First-principles data

Task: estimate the a mean-field microkinetic model on r2SCAN+rVV10//rev-vdW-DF2 (worse than guessing on published processes) result for thermal ALD of Mo3Si on Si-terminated Mo3Si(110) from MoH2Cp2, then Si3H8 (doses: 10 Pa for 2 s then 100 Pa for 10 s, with 5 s purges) (remark: this model missed its lab check; growth from the precursor alone may be false; the model has no sink for the precursor's carbon, so any that stays limits growth; no growth of Mo3Si, with solid SiC favoured; that may be false, as this functional puts deposition too far uphill).
Answer: net Mo growth per cycle (100 °C) 0.00 atoms/nm², net Si growth per cycle (100 °C) 0.00 atoms/nm², net Mo growth per cycle (200 °C) 0.00 atoms/nm², net Si growth per cycle (200 °C) 0.00 atoms/nm², net Mo growth per cycle (400 °C) 0.00 atoms/nm² and net Si growth per cycle (400 °C) 0.00 atoms/nm²

Q: What does a mean-field microkinetic model on optB88-vdW//rev-vdW-DF2 (worse than guessing on published processes) give for thermal ALD of Mo on Mo(110) from MoO2(acac)2, then O2, then CH3OH (doses: 10 Pa for 2 s then 100 Pa for 10 s then 100 Pa for 10 s, with 5 s purges, acac: acetylacetonate) (remark: this model missed its lab check; the model has no sink for the precursor's carbon, so any that stays limits growth; saturation is unsure, as dense layers rebuild the surface; no growth of Mo, with solid MoO2 favoured; that may be false, as this functional puts deposition too far uphill)?
A: The net Mo growth per cycle (100 °C) is 0.00 atoms/nm² and the net Mo growth per cycle (400 °C) is 0.00 atoms/nm².

Q: What does a mean-field microkinetic model on rev-vdW-DF2 (worse than guessing on published processes) give for thermal ALD of MoSi2 on Si-terminated tetragonal MoSi2(112) from Mo((CH3)3CN)2(N(CH3)2)2, then SiH3Cl (doses: 10 Pa for 2 s then 100 Pa for 10 s, with 5 s purges) (remark: this model missed its lab check; growth from the precursor alone may be false; the model has no sink for the precursor's carbon, so any that stays limits growth; saturation is unsure, as dense layers rebuild the surface; no growth of MoSi2, with solid Si3N4 favoured; that may be false, as this functional puts deposition too far uphill; not yet steady)?
A: The net Mo growth per cycle (200 °C) is 0.013 atoms/nm², the net Si growth per cycle (200 °C) is 0.026 atoms/nm², the net Mo growth per cycle (300 °C) is 0.00 atoms/nm² and the net Si growth per cycle (300 °C) is 0.00 atoms/nm².